r²SCAN run on Ge1 Os3 Ti2 [P-3m1, no. 164], (11-20)-oriented surface finished: specific surface energy = 2.76 J m-2
r²SCAN run on Te20 Zr19 [Pm, no. 6], (100)-oriented surface finished: specific surface energy = 0.98 J m-2
r²SCAN run on Nb7 O40 Rh1 Ta7 Tc1 [Cm, no. 8], (010)-oriented surface finished: specific surface energy = 1.13 J m-2
r2SCAN+rVV10 run on La2InGe2 [P4/mbm], (201) surface finished: specific surface energy = 1.02 J m-2
r²SCAN run on As1 Ge1 La1 O6 [P312, no. 149], (11-22)-oriented surface finished: specific surface energy = 1.05 J m-2
r²SCAN run on Ag4 Ga2 Mg5 [Pbam, no. 55], (210)-oriented surface finished: specific surface energy = 0.92 J m-2
r²SCAN run on CaCuSF [P4/nmm], (102) surface finished: specific surface energy = 0.58 J m-2
r2SCAN+rVV10 run on Be3 Cd1 Se4 [I-42m, no. 121], (102)-oriented surface finished: specific surface energy = 0.56 J m-2
r²SCAN run on chalcopyrite BeSnP2, (110)-oriented surface finished: specific surface energy = 1.00 J m-2
r2SCAN+rVV10 run on As2 Ga1 In1 [Pna21, no. 33], (100)-oriented surface finished: specific surface energy = 0.67 J m-2
r²SCAN run on B1 C1 Zr4 [Imma, no. 74], (101)-oriented surface finished: specific surface energy = 1.96 J m-2
r2SCAN+rVV10 run on CdSiP2 [P41212], (101) surface (remark: may be polar) finished: specific surface energy = 0.83 J m-2
r2SCAN+rVV10 run on Tl2ZnCl4 [Pnma], (013) surface finished: specific surface energy = 0.23 J m-2
r²SCAN run on Cu2 Se3 Zr1 [C2/m, no. 12], (10-1)-oriented surface finished: specific surface energy = 0.32 J m-2
r2SCAN+rVV10 run on MnIn22SiAs8Se24 [Cm], (010) surface (remark: perhaps lowered by a distortion) finished: specific surface energy = 0.56 J m-2
r²SCAN run on Al2 O4 Sn1 [Ama2, no. 40], (010)-oriented surface finished: specific surface energy = 1.05 J m-2
r²SCAN run on C3 Ta2 W1 [Immm, no. 71], (001)-oriented surface finished: specific surface energy = 1.45 J m-2
r²SCAN run on Ag1 Ba3 Cd1 F3 S3 [C222, no. 21], (112)-oriented surface finished: specific surface energy = 0.51 J m-2
r²SCAN run on Li2 Nb4 O11 [C2/c, no. 15], (100)-oriented surface finished: specific surface energy = 0.85 J m-2
r²SCAN run on Dy1 O4 Pa1 [P42/mmc, no. 131], (112)-oriented surface finished: specific surface energy = 0.97 J m-2
r2SCAN+rVV10 run on PtSnI6 [R-3], (02-21) surface (remark: perhaps lowered by a distortion) finished: specific surface energy = 0.28 J m-2
r2SCAN+rVV10 run on Tl2WO4 [P-1], (001) surface, another cut (remark: perhaps lowered by a distortion) finished: specific surface energy = 0.33 J m-2
r²SCAN run on Ga2 Lu3 O18 Sc1 Sr9 [P-3, no. 147], (11-21)-oriented surface (remark: may be polar) finished: specific surface energy = 1.31 J m-2
r2SCAN+rVV10 run on Hg3SeS2 [Cc], (101) surface finished: specific surface energy = 0.35 J m-2
r2SCAN+rVV10 run on Ca4 Mg1 Te5 [R-3m, no. 166], (01-18)-oriented surface finished: specific surface energy = 0.63 J m-2
r²SCAN run on Na2 Se2 Zn1 [Ibam, no. 72], (130)-oriented surface finished: specific surface energy = 0.37 J m-2
r²SCAN run on NiPd4Al [Cmmm], (131) surface finished: specific surface energy = 1.59 J m-2
r²SCAN run on ThMo2O8 [P212121], (100) surface finished: specific surface energy = 0.58 J m-2
r²SCAN run on Ag1 Bi5 Nb4 O18 [Pmc21, no. 26], (011)-oriented surface (remark: perhaps lowered by a distortion) finished: specific surface energy = 0.86 J m-2
r²SCAN run on B1 O1 Ti3 [P21/c, no. 14], (001)-oriented surface finished: specific surface energy = 2.17 J m-2
r²SCAN run on Ac4Ti3O12 [I4/mmm], (101) surface finished: specific surface energy = 1.19 J m-2
r²SCAN run on ScMg3 [Pm-3m], (211) surface finished: specific surface energy = 1.06 J m-2